Task: estimate the r2SCAN+rVV10 result for H4MnAs3NS6 (R3) (+0.75% biaxial strain in the (0001) plane).
Answer: hole eff. mass (directional harmonic avg.) 1.857 mₑ, highest spin magnetic moment among all atomic sites 4.426 μ_B, strain-induced change in total energy 0.486 meV/atom and average in-plane stress (tensile positive) 0.573 GPa

Q: What does DFT (r2SCAN) give for Cs2HgK2Sb2 (R-3m)?
A: The hole eff. mass (directional harmonic avg.) is 1.267 mₑ, the G_Hill is 3.68 GPa, the E_VRH is 9.98 GPa, the c11 is 18.15 GPa and the c12 is 6.55 GPa.

Q: What does r2SCAN+D3(BJ) give for C4H3N3 (Pc) (remark: doubtful)?
A: The hole eff. mass (directional harmonic avg.) is 5.724 mₑ.

Q: What does DFT-LDA give for C4H4AlI3N2 (P-1) (remark: doubtful)?
A: The hole eff. mass (directional harmonic avg.) is 1.802 mₑ.

Q: What does mTASK give for As2Ba3OZn (P4/mmm) (at 2 GPa)?
A: The hole eff. mass (directional harmonic avg.) is 0.400 mₑ and the median photon energy hν for optical transitions is 6.035 eV.

Task: estimate the DFT (r2SCAN) result for zinc indium selenide (ZnIn2Se4) (P-42m).
Answer: hole eff. mass (directional harmonic avg.) 0.339 mₑ, G_Hill 21.51 GPa, E_VRH 54.83 GPa, c11 57.95 GPa and c12 32.27 GPa

Task: estimate the DFT (PBEsol) result for Al2InN4Y (C2/m) (remark: doubtful: two programs disagree under PBEsol).
Answer: hole eff. mass (directional harmonic avg.) 1.005 mₑ

Task: estimate the DFT (r2SCAN) result for BeCd4S5 (I-4) (+2.25% biaxial strain in the (001) plane, other dimensions held).
Answer: hole eff. mass (directional harmonic avg.) 0.464 mₑ, strain-induced change in total energy 8.796 meV/atom and average in-plane stress (tensile positive) 2.905 GPa

Task: estimate the DFT (PBEsol) result for LiNbO3-type ZnSnO3 (R3c) (+2.4% uniaxial strain along [1-100]).
Answer: hole eff. mass (directional harmonic avg.) 2.604 mₑ, strain-induced change in total energy 4.188 meV/atom and uniaxial stress (tension positive) 5.065 GPa

Q: What does DFT (r2SCAN) give for BaFeSbO6 (P312)?
A: The hole eff. mass (directional harmonic avg.) is 2.119 mₑ, the highest spin magnetic moment among all atomic sites is 2.547 μ_B and the median photon energy hν for optical transitions is 4.047 eV.

Q: What does GFN1-xTB (tight binding) give for 3C-silicon carbide (F-43m) (+2% biaxial strain in the (111) plane, other dimensions held)?
A: The hole eff. mass (directional harmonic avg.) is 0.762 mₑ, the strain-induced change in total energy is 14.19 meV/atom and the average in-plane stress (tensile positive) is 9.652 GPa.
Measurements on unstrained SiC (3C, F-43m) find a hole mass of 0.45 m_e.

Q: What does DFT (PBEsol) give for As5Ga6P (C2) (+1% uniaxial strain along [100])?
A: The hole eff. mass (directional harmonic avg.) is 0.090 mₑ, the strain-induced change in total energy is 0.695 meV/atom and the uniaxial stress (tension positive) is 1.005 GPa.

Q: What does DFT (r2SCAN) give for FeGa3 (P42/mnm) (+1.5% uniaxial strain along [100])?
A: The hole eff. mass (directional harmonic avg.) is 1.656 mₑ, the strain-induced change in total energy is 1.839 meV/atom and the uniaxial stress (tension positive) is 2.597 GPa.

Task: estimate the DFT (r2SCAN) result for BaMnO8Sb2 (C2/m) (remark: doubtful).
Answer: hole eff. mass (directional harmonic avg.) 2.323 mₑ

Q: What does SCAN+rVV10 give for KN2V (Fd-3m) (remark: doubtful)?
A: The hole eff. mass (directional harmonic avg.) is 0.288 mₑ.

Task: estimate the DFT (r2SCAN) result for Mg2Mn2S3Se (Cm) (+3% uniaxial strain along [001]).
Answer: hole eff. mass (directional harmonic avg.) 0.983 mₑ, highest spin magnetic moment among all atomic sites 4.362 μ_B, strain-induced change in total energy 4.219 meV/atom and uniaxial stress (tension positive) 2.016 GPa